Compound; Symmetry; System; Method; Remark; Relative energy E_rel (reference: Cmmm structure) [meV per atom]
monoclinic TiNi5; No. 12; -; TM; doubtful: it includes the strain energy of another functional's geometry; 13.40
trigonal U3O8; No. 162; -; HSE12s; doubtful: it includes the strain energy of another functional's geometry; 370.1
tetragonal Mo2Co3Al; No. 123; -; RPA@r2SCAN; -; -92.62
orthorhombic UGa; No. 65; initial space group Cmcm; MACE-MPA-0 (machine-learned potential); -; 0.00
cubic LaPd4Zn; No. 216; -; HSE06; doubtful: it includes the strain energy of another functional's geometry; 120.4
hexagonal ZnNi5; No. 191; -; HSE06; doubtful: it includes the strain energy of another functional's geometry; 221.9
CuAu-I ordered In0.5Ga0.5As; -; -; r2SCAN+D3(BJ); doubtful: it includes the strain energy of another functional's geometry; -604.3
tetragonal AuZn5; No. 123; -; TPSS; doubtful: it includes the strain energy of another functional's geometry; 42.63